DFT results

| Crystal | Symmetry | Case | Method | Remark | Result |
|---|---|---|---|---|---|
| alpha-Al2O3 | R-3c | F on O's site next to interstitial H, net spin 0 μB at charge +2 and 1 μB at charge +1, in a metastable form at charge +2 | HISS + one-dimensional multiphonon theory with HSE06 coupling | one charge is never the lowest (negative U); the pair isn't bound at some charges; one vibration describes it poorly; from an extrapolated curve; other routes probably dominate; such values missed their lab check badly, and real capture can be far faster | direct multiphonon electron capture cross-section at room temperature, charge state +2 1.1e-15 cm² |
| Cl-modified Al(111) (4.8 Cl nm⁻² added to the bare surface) | - | recoil ejection of AlCl from the surface, kick along the outward normal to the group fragment of 1 Al and 1 Cl as a whole with ligands that it shared with its neighbours, which has 9 Al-Al and 1 Cl-Al bonds to the surface and whose Al lies 5.60 Å below the highest atom, 0.83 nm² cell at 0 K | DFT (r2SCAN) | this method missed its lab check on differences between elements' cohesive energies | frozen-atom removal energy (to take neutral fragment of 1 Al and 1 Cl far away with every atom frozen) 5.09 eV |
| H2* dissociation to 2 H* on N(CH3)2/Mo(321) at a coverage of 3.6 N(CH3)2/nm² | - | 1.11 nm² of surface per periodic cell | r2SCAN+rVV10//rev-vdW-DF2 | not checked against measurements; an adsorbed state may be short-lived; it may split as it lands | ΔE_rxn (species adsorbed separately) -1.52 eV |
| P21/c monoclinic phase of Hf0.5Zr0.5O2 with Mg dopants on 6.25% of cation sites and Ta co-dopants on 12.5% | - | σ = 0, single SQS configuration, Hf13Zr13Ta4Mg2O64 | r2SCAN+rVV10 | - | effective coordination number of magnesium 6.4; average bond distance of Mg to its bonded neighbors 2.153 Å; effective coordination number of oxygen 3.4; average bond distance of O to its bonded neighbors 2.117 Å |